DFT results

With r²SCAN, we obtain for Pt substituted at the Ru position in non-crystalline Ru80P20 (avg. over sites) (remark: a learned potential made the glass) a q_Bader(Pt) of -0.51 e, a volume assigned to platinum by Bader partitioning of the charge density of 16.6 Å^3, a magnetic moment on Pt of 0 Bohr magnetons and a dNN of Pt of 2.38 Å.
Calculations on an additional atom of platinum in cubic HfN in Fm-3m, cubic (having replaced one N by kick-out, that N pushed off its site) with r²SCAN yield a Pt Bader charge of -1.53 e, a magnetic moment on the Pt atom of 0 Bohr magnetons, a relaxation volume of 28.8 Å^3, a minimum Pt-N distance of 2.00 Å and a minimum Pt-Hf distance of 2.43 Å.
Calculations on a surface Pt atom (bonded to H and 9 Pt; level with the adsorbate-free surface's top heavy atom; one of 6 alike) beside reacted GeH4 (split into GeH (on Pt) and 3 × H (on Pt)) on pristine Pt(111) (adsorption density 0.94 nm⁻²) with r²SCAN on r²SCAN+rVV10 geometries (remark: other products may be lower) yield a ground-state q_Bader(Pt) of -0.03 e and a Pt Bader charge (core-hole state, incl. hole charge) of 0.03 e.
Calculations on a substitutional Pt impurity at the Si site in orthorhombic IrSi in Pnma, orthorhombic with r²SCAN yield a Pt Bader charge of -0.52 e, a magnetic moment on the Pt atom of 0 Bohr magnetons, a relaxation volume of 4.7 Å^3, a minimum Pt-Si distance of 2.53 Å and a minimum Pt-Ir distance of 2.63 Å.
With r²SCAN, we obtain for Pt substituted at the Zr position in non-crystalline Ni50Zr50 (avg. over sites) (remark: a learned potential made the glass) a q_Bader(Pt) of -1.44 e, a volume assigned to platinum by Bader partitioning of the charge density of 22.9 Å^3, a magnetic moment on Pt of 0 Bohr magnetons and a dNN of Pt of 2.59 Å.
Calculations on Pt migration by the interstitial mechanism in TiSi2 in Cmcm (axes a < c < b) with r²SCAN yield a Bader charge on Pt in the most stable configuration of -3.29 e, a magnetic moment of the platinum atom in the minimum-energy configuration of 0 Bohr magnetons, a defect-induced volume change upon relaxation, lowest-energy state of 27.5 Å^3, a shortest Pt-Si distance in the lowest-energy state of 2.25 Å and a shortest Pt-Ti distance in the lowest-energy state of 2.79 Å.
With r²SCAN, we obtain for Pt_i in a-SiN:H ([H] = 20 at.%) (charge state q = 0, lowest-energy site per supercell, averaged over supercells) (remark: the glass is a bond-switching model) a q_Bader(Pt) of -0.83 e and a total magnetization of 0.0 Bohr magnetons.